[r²SCAN] tetragonal FeMn₃Si₄Y₂ (space group P-4m2, no. 115), [001]–[110] shear strain: +3%: net moment = 0.77 μB/atom
[HSE] hexagonal AgAuK₂Te₂ (space group P-6m2, no. 187): bulk modulus = 27 GPa
[GFN1-xTB (tight binding)] rhombohedral GePb₄Se₃Te₂ (space group R-3m, no. 166): volume = 26.0 Å³/atom
[HSE] tetragonal Al₄InPSb₄ (space group I-4, no. 82), at 1 GPa: calculated band gap = 1.76 eV
[r²SCAN] AuIn2 (space group Pnma), -2% biaxial strain in the (001) plane (remark: doubtful): energy relative to the unstrained cell = 6.310 meV/atom
[PET-MAD-S 1.6 (machine-learned potential)] rhombohedral trizinc dinitride (Zn₃N₂) (space group R-3c, no. 167): volume = 11.3 Å³/atom
[HSE] trigonal Al₆AsNP₄ (space group P3m1, no. 156), at 6 GPa: calculated band gap = 1.08 eV
[N12] trigonal Co₃FeNi₂ (space group P3m1, no. 156): density of states within about 0.2 eV of the Fermi level = 1.240 states/eV per atom, spin polarisation near the Fermi level = -61.52 %, largest spin moment on one atom = 2.208 μB
[LDA] rhombohedral MgSe₂Zn (space group R3m, no. 160), +0.8% (10-10) biaxial strain: hole mass (harmonic mean over directions) = 0.336 m_e
[GGA-PBEsol] tetragonal Au₃SiTe₄ (space group I-42m, no. 121): density of states within about 0.2 eV of the Fermi level = 0.476 states/eV per atom
[BEEF-vdW] tetragonal TaTi (space group P4/nmm, no. 129), +3% (100) biaxial strain: density of states within about 0.2 eV of the Fermi level = 1.994 states/eV per atom, mean Fermi velocity = 3.002 10⁵ m/s, energy relative to the unstrained cell = 13.44 meV/atom, mean in-plane stress, positive in tension = 3.616 GPa
[r²SCAN] CrVHfN3 (space group P3m1): net moment = 0.51 μB/atom
[GGA-PBEsol] monoclinic La₄SbScSe₂ (space group P2/m, no. 10), at the lattice parameters of La₄BiSbSe₂: mean distance to the nearest neighbour = 3.065 Å, mean distance from the Sc site to its 6 nearest neighbours = 3.278 Å
[r²SCAN] gamma-caesium lead triiodide: elastic Debye temperature = 102.0 K
[SG4] trigonal BiPd₂Te₃ (space group P-3m1, no. 164): volume = 24.3 Å³/atom
[rVV10] trigonal S₆SnTaTi (space group P3m1, no. 156), [11-20] axis strained uniaxially by +0.5%: volume = 21.1 Å³/atom